First-principles data

[r2SCAN meta-GGA] Zr2La2O5S2 (I4/mmm, tetragonal), evaluated at temperature T = 300 K: median velocity of phonons carrying heat along the worst-conducting direction = 2.3 km s⁻¹, median phonon scattering time for heat-carrying modes in the direction of poorest heat conduction = 44 ps
[r2SCAN meta-GGA] RuO(PO4) (C2/c), at 300 K: median velocity of phonons carrying heat along the worst-conducting direction = 2.0 km s⁻¹, median phonon scattering time for heat-carrying modes in the direction of poorest heat conduction = 4.7 ps
[r2SCAN meta-GGA] SrCuScSe2S (Cmcm), at 600 K: median velocity of phonons carrying heat along the worst-conducting direction = 1.9 km s⁻¹, median phonon scattering time for heat-carrying modes in the direction of poorest heat conduction = 6.6 ps
[r2SCAN meta-GGA] Au2BaGeS4 (C222_1, orthorhombic), evaluated at temperature T = 600 K: median speed of heat-carrying phonons along the highest-κ direction = 1.1 km s⁻¹, median phonon lifetime (heat-carrying modes, κ_max direction) = 4.2 ps
[r2SCAN meta-GGA] MgZrN2 (Pnma), at 300 K: median speed of heat-carrying phonons along the highest-κ direction = 3.9 km s⁻¹, median phonon lifetime (heat-carrying modes, κ_max direction) = 23 ps
[r2SCAN+rVV10] Ba2SnBiAs (P21/m), at 300 K: median speed of heat-carrying phonons along the highest-κ direction = 1.0 km s⁻¹, median phonon lifetime (heat-carrying modes, κ_max direction) = 4.2 ps
[r2SCAN meta-GGA] Mg2SiO4 (magnesium orthosilicate) (P-3m1, trigonal), evaluated at temperature T = 300 K: median speed of heat-carrying phonons along the highest-κ direction = 4.0 km s⁻¹, median phonon lifetime (heat-carrying modes, κ_max direction) = 3.9 ps
[r2SCAN meta-GGA] Nb4SrO6 (P4/mmm, tetragonal), evaluated at temperature T = 300 K: median velocity of phonons carrying heat along the worst-conducting direction = 2.5 km s⁻¹, median phonon scattering time for heat-carrying modes in the direction of poorest heat conduction = 9.6 ps
[r2SCAN+U] AgMgCrF6 (P-31c), at 600 K: median speed of heat-carrying phonons along the highest-κ direction = 1.6 km s⁻¹, median phonon lifetime (heat-carrying modes, κ_max direction) = 1.5 ps
[r2SCAN+rVV10] SiSe (silicon monoselenide) (Cmc2_1, orthorhombic), evaluated at temperature T = 300 K: median velocity of phonons carrying heat along the worst-conducting direction = 1.4 km s⁻¹, median phonon scattering time for heat-carrying modes in the direction of poorest heat conduction = 51 ps
[r2SCAN+rVV10] PdSe6Br2 (P-1, triclinic), evaluated at temperature T = 300 K: median velocity of phonons carrying heat along the worst-conducting direction = 0.82 km s⁻¹, median phonon scattering time for heat-carrying modes in the direction of poorest heat conduction = 6.9 ps
[r2SCAN meta-GGA] TiNa2O3 (C2/c, monoclinic), evaluated at temperature T = 300 K: median speed of heat-carrying phonons along the highest-κ direction = 3.0 km s⁻¹, median phonon lifetime (heat-carrying modes, κ_max direction) = 6.8 ps
[r2SCAN+rVV10] InGeS3 (P-31m, trigonal), evaluated at temperature T = 600 K: median speed of heat-carrying phonons along the highest-κ direction = 2.5 km s⁻¹, median phonon lifetime (heat-carrying modes, κ_max direction) = 7.0 ps
[r2SCAN+rVV10] orpiment (arsenic trisulfide) (P2_1/c, monoclinic), evaluated at temperature T = 600 K: median speed of heat-carrying phonons along the highest-κ direction = 1.9 km s⁻¹, median phonon lifetime (heat-carrying modes, κ_max direction) = 4.8 ps
[r2SCAN+rVV10] ZrMgSe3 (P2_1/m, monoclinic), evaluated at temperature T = 600 K: median velocity of phonons carrying heat along the worst-conducting direction = 1.6 km s⁻¹, median phonon scattering time for heat-carrying modes in the direction of poorest heat conduction = 9.7 ps
[r2SCAN meta-GGA] MAX-phase InZr2N, evaluated at temperature T = 600 K: median velocity of phonons carrying heat along the worst-conducting direction = 2.6 km s⁻¹, median phonon scattering time for heat-carrying modes in the direction of poorest heat conduction = 12 ps
[r2SCAN+rVV10] ZrS2 (zirconium disulfide) (R-3m, rhombohedral), evaluated at temperature T = 300 K: median speed of heat-carrying phonons along the highest-κ direction = 3.3 km s⁻¹, median phonon lifetime (heat-carrying modes, κ_max direction) = 11 ps
[r2SCAN+U] W2BaO6 (C2/m, monoclinic), evaluated at temperature T = 300 K: median velocity of phonons carrying heat along the worst-conducting direction = 1.4 km s⁻¹, median phonon scattering time for heat-carrying modes in the direction of poorest heat conduction = 9.7 ps
[r2SCAN+rVV10] BiAsSe (Pnma), at 600 K: median speed of heat-carrying phonons along the highest-κ direction = 1.4 km s⁻¹, median phonon lifetime (heat-carrying modes, κ_max direction) = 4.4 ps
[r2SCAN meta-GGA] MnCeAsO (P4/nmm, tetragonal), evaluated at temperature T = 600 K: median velocity of phonons carrying heat along the worst-conducting direction = 1.7 km s⁻¹, median phonon scattering time for heat-carrying modes in the direction of poorest heat conduction = 25 ps
[r2SCAN meta-GGA] ScCaS2F (P4/nmm, tetragonal), evaluated at temperature T = 600 K: median speed of heat-carrying phonons along the highest-κ direction = 2.5 km s⁻¹, median phonon lifetime (heat-carrying modes, κ_max direction) = 1.7 ps
[r2SCAN+U] Fe6O7F5 (C2, monoclinic), evaluated at temperature T = 600 K: median speed of heat-carrying phonons along the highest-κ direction = 3.0 km s⁻¹, median phonon lifetime (heat-carrying modes, κ_max direction) = 2.2 ps
[r2SCAN+U+rVV10] SnMn5O12 (C2/m, monoclinic), evaluated at temperature T = 600 K: median velocity of phonons carrying heat along the worst-conducting direction = 1.5 km s⁻¹, median phonon scattering time for heat-carrying modes in the direction of poorest heat conduction = 18 ps
[r2SCAN+rVV10] UP2S7 (Fddd, orthorhombic), evaluated at temperature T = 600 K: median velocity of phonons carrying heat along the worst-conducting direction = 1.1 km s⁻¹, median phonon scattering time for heat-carrying modes in the direction of poorest heat conduction = 11 ps